Simulation summary

When strontium copper silicide (SrCuSi) (No. 129) is calculated with GGA-PBEsol, the resistivity times mean free path, ρλ (along c) is 82.83 10⁻¹⁶ Ω m².

When lanthanum ruthenium cobalt arsenide (LaRuCoAs₂) (No. 119) (constrained to the SrRuCoAs₂ lattice) is calculated with GGA-PBEsol, the resistivity times mean free path, ρλ (along c) is 12.79 10⁻¹⁶ Ω m².

When NbRu₅ intermetallic (No. 189) is calculated with r²SCAN, the resistivity times mean free path, ρλ (along c) is 6.115 10⁻¹⁶ Ω m².

We ran GGA-PBEsol on WCuAl4 (P4/mmm) and found that its resistivity times mean free path, ρλ (along c) is 15.47 10⁻¹⁶ Ω m².

We ran r²SCAN on Sr₄MgAg intermetallic (No. 123) and found that its resistivity times mean free path, ρλ (along c) is 22.01 10⁻¹⁶ Ω m².

We ran r²SCAN on cadmium boride (Cd₂B) (No. 164) and found that its resistivity times mean free path, ρλ (along c) is 11.89 10⁻¹⁶ Ω m².

When magnesium yttrium scandium oxide (MgYSc₂O) (No. 123) is calculated with r²SCAN, the resistivity times mean free path, ρλ (along c) is 18.61 10⁻¹⁶ Ω m².

We ran GGA-PBEsol on hafnium tantalum niobium carbide (HfTaNb₂C₂) (No. 156) and found that its resistivity times mean free path, ρλ (along c) is 16.26 10⁻¹⁶ Ω m².

We ran GGA-PBEsol on W₂Ru intermetallic (No. 123) (constrained to the Ta₂Ru lattice) and found that its resistivity times mean free path, ρλ (along c) is 12.89 10⁻¹⁶ Ω m².

When TiPtIn intermetallic (No. 194) is calculated with GGA-PBEsol, the resistivity times mean free path, ρλ (along c) is 5.114 10⁻¹⁶ Ω m².

When Zr2RuZn2 (I4/mmm) is calculated with r²SCAN, the resistivity times mean free path, ρλ (along c) is 29.69 10⁻¹⁶ Ω m².

We ran r²SCAN on AgHfZn₄ intermetallic (No. 191) and found that its resistivity times mean free path, ρλ (along c) is 8.743 10⁻¹⁶ Ω m².

We ran r²SCAN on Ti₃CN₂ (No. 164) and found that its resistivity times mean free path, ρλ (along c) is 7.805 10⁻¹⁶ Ω m².

When CuAu2Zn (P4mm) is calculated with GGA-PBEsol, the resistivity times mean free path, ρλ (along c) is 9.707 10⁻¹⁶ Ω m².

When SrCaLa₂Rh intermetallic (No. 123) is calculated with r²SCAN, the resistivity times mean free path, ρλ (along c) is 36.41 10⁻¹⁶ Ω m².

When CaRu₂GeAs (No. 107) (constrained to the SrRu₂GeAs lattice) is calculated with GGA-PBEsol, the resistivity times mean free path, ρλ (along c) is 12.82 10⁻¹⁶ Ω m².